Calculated properties

the reaction HCOOH* → HCOO* + H* on Ru(10-15) precovered with 0.6 cymene per nm², 1.69 nm² cell, cymene: p-cymene by harmonic transition-state theory on rev-vdW-DF2 (remark: this method missed its lab check on clean surfaces' barriers; an adsorbed state may be short-lived; the search may have missed a lower arrangement of the layer) => log10 of the forward rate constant in s⁻¹ (200 °C) 9.4, log10 of the forward rate constant in s⁻¹ (300 °C) 10.0, log10 of the forward rate constant in s⁻¹ (400 °C) 10.5
amorphous Ga-Zn oxide (Ga:Zn = 1:5), O atom (bonded to 2 Ga and 2 Zn at 1.89 to 2.12 Å), defect-free, quenched sample 3 by r²SCAN (remark: such values missed their lab check; a learned potential made the glass; the sign means little, as η is near 1) => quadrupole coupling C_Q of ¹⁷O 2.18 MHz, field-gradient asymmetry η 0.98
rock salt AlN with Zn on 12.5% of the cation sites and W on 4.17% of the cation sites, stress-free, one quasi-random Al40Zn6W2N48 cell by r²SCAN+rVV10 (remark: not checked against measurements) => lattice constant a 4.093 Å
bulk BP (F-43m) in which C substitutes for 6.25% of the B (N_C = 2.7×10²¹ cm⁻³), periodically doped with neutral impurities, r2SCAN cell parameters from before doping, excluding SOC by LAK on r²SCAN geometries (remark: not checked against measurements) => Fermi level above the conduction band edge (undoped host with as many electrons in jellium) 0.462 eV
amorphous In-Zn oxide (In:Zn = 1:2), O atom (bonded to 1 In and 3 Zn at 1.90 to 2.24 Å), defect-free, quenched sample 7 by r²SCAN (remark: such values missed their lab check; a learned potential made the glass) => quadrupole coupling C_Q of ¹⁷O 3.59 MHz, field-gradient asymmetry η 0.87
a-Al2O3 (7.2 OH/nm²), C atom (bonded to 2 H and 2 C; one of 4 alike) of intact adsorbed HexSH, areal coverage of 0.45 per square nanometer by r²SCAN ΔSCF on r²SCAN+rVV10 geometries (remark: its lab check passed, but had no case like this; one small patch, and a learned potential made the glass; the surface is metastable, as it has a lower form) => core-level C 1s binding energy (from the vacuum level of the adsorbate-free surface, calibrated to one measured line) 290.15 eV
cubic yttria [Ia-3, no. 206], (Ge_Y + Ge_Y) complex, charge +1, spin 1/2, on the Y site with 6 O at a mean 2.28 Å and the Y site with 6 O at a mean 2.28 Å, about C1 symmetry, nucleus: Ge with 3 O at 1.82 to 1.89 Å, part of the defect and with the most spin by HSE06 (remark: this charge is never the stable one) => net spin on the atom (in its Voronoi cell) 0.498 electrons, net s spin on the atom (in its PAW sphere) 0.224 electrons, net p spin on the atom (in its PAW sphere) 0.141 electrons, net d spin on the atom (in its PAW sphere) 0.005 electrons
hexagonal lanthana, Au_La defect by r²SCAN with HSE06 band edges (remark: a further charge may be stable; the carriers may be the host's own; a charge may not be stable) => highest stable charge 4 e
amorphous InGaO_x (In/Ga = 1/5), O atom (bonded to 1 In and 2 Ga; 3.03 Å from the defect) at an O vacancy (charge 0; the missing O was bonded to 1 In and 2 Ga; nearest metals In at 1.4 Å, Ga at 1.5 Å, Ga at 2.5 Å, In at 3.4 Å and Ga at 3.6 Å) by LAK on r²SCAN geometries (remark: such values missed their lab check; a learned potential made the glass) => quadrupole coupling C_Q of ¹⁷O 5.49 MHz
additional tantalum atom in the amorphous InGaZnO4 matrix, charge state q = +5, lowest-energy site per supercell, averaged over supercells by r²SCAN (remark: this method missed its lab check; a learned potential made the glass) => distance from Ta to its nearest atom 1.90 Å
Si-site Cu at the commensurate MoSi2(110)/TaN(0001) heterointerface, with tetragonal MoSi2 and Ta-terminated TaN of WC type, area per solute 0.71 nm², supercell with 4:9 surface cells, rotation angle 0.1°, in-plane strains in TaN of 2.8% and 2.5% by RPBE (remark: the same calculation in r2SCAN missed its lab check; an idealized interface, with no sites tried inside the TaN; the conductor would break within itself first) => Rice-Wang change in the work of separation per solute atom (negative if embrittling) (solute on the MoSi2 fracture surface) 0.03 eV
wurtzite zinc oxide [P63mc, no. 186], Re_Zn defect, charge +2, spin 3/2, about Cs symmetry, nucleus: O with 1 Re at 1.98 Å and 3 Zn at 1.99 to 2.09 Å, 1.98 Å from the atom with the most spin, mean of 2 alike by DD-PBE0 on HSE06 geometries => isotropic ¹⁷O hyperfine coupling a -14.4 MHz, axial ¹⁷O hyperfine coupling b (A∥ = a + 2b) 4.68 MHz, quadrupole coupling eQVzz/h of ¹⁷O -3.20 MHz, net spin on the atom (in its Voronoi cell) 0.146 electrons